According to r2SCAN-D4//ωB97X-D3(BJ), the formation of the AlH(NH3)⁺/H⁻ ion pair in electron collisions with free AlH2(NH3) molecules (remark: not checked against measurements) has a thermochemical threshold energy at 0 K of 8.38 eV.
According to PBE0-D3(BJ)//ωB97X-D3(BJ), the gas-phase dissociative ionization e⁻ + n-C3F7I → C2F5⁺ + CF2I + 2 e⁻ (parent molecule: heptafluoro-1-iodopropane) has a thermochemical threshold energy at 0 K of 12.71 eV.
At the PBE0-D3(BJ)//ωB97X-D3(BJ) level, the gas-phase ion-pair formation e⁻ + In(CH2tBu)Cl2 → InCl2⁻ + CH2tBu⁺ (rearranged) + e⁻ (remark: not checked against measurements) shows a thermochemical threshold energy at 0 K of 5.75 eV.
At the r2SCAN-D4//ωB97X-D3(BJ) level, the gas-phase dissociative electron attachment e⁻ + AlCl3(SMe2) → AlCl3⁻ + Me2S (remark: not checked against measurements) shows a thermochemical threshold energy at 0 K of -0.17 eV.
According to B2GP-PLYP-D3(BJ)//ωB97X-D3(BJ), the gas-phase dissociative ionization e⁻ + SeH(iPr) → SeH⁺ + iPr + 2 e⁻ (remark: not checked against measurements) has a thermochemical threshold energy at 0 K of 12.24 eV.
According to r2SCAN-D4//ωB97X-D3(BJ), the gas-phase DEA reaction Co(O)H + e⁻ → CoO⁻ + H (remark: not checked against measurements; a ground state's spin is unsure) has a thermochemical threshold energy at 0 K of 0.96 eV.
According to ωB97M-V//ωB97X-D3(BJ), the gas-phase dissociative electron attachment e⁻ + CuCl(NMe3) → Cu(NMe3) + Cl⁻ (remark: not checked against measurements) has a thermochemical threshold energy at 0 K of 1.45 eV.
According to ωB97M-V//ωB97X-D3(BJ), the gas-phase EI fragmentation pathway BH(OH)2 + e⁻ → [BH(OH)]⁺ + OH + 2e⁻ (remark: not checked against measurements) has a thermochemical threshold energy at 0 K of 13.22 eV.
At the PBE0-D3(BJ)//ωB97X-D3(BJ) level, the formation of the ZrHCl⁺/Cl⁻ ion pair in electron collisions with free ZrHCl2 molecules (remark: not checked against measurements) shows a thermochemical threshold energy at 0 K of 8.82 eV.
At the PBE0-D3(BJ)//ωB97X-D3(BJ) level, the gas-phase electron-impact dissociative ionization BOCl + e⁻ → O⁺ + BCl + 2e⁻ (remark: not checked against measurements) shows a thermochemical threshold energy at 0 K of 22.07 eV.
According to CCSD(T)//ωB97X-D3(BJ), the gas-phase ion-pair formation e⁻ + Se(NCO)2 → Se(NCO)⁺ + NCO⁻ + e⁻ (remark: not checked against measurements) has a thermochemical threshold energy at 0 K of 8.01 eV.
According to B2GP-PLYP-D3(BJ)//ωB97X-D3(BJ), dissociative ionization of gaseous TiH by electron impact to form Ti⁺ + H + 2 e⁻ (remark: not checked against measurements) has a thermochemical threshold energy at 0 K of 8.92 eV.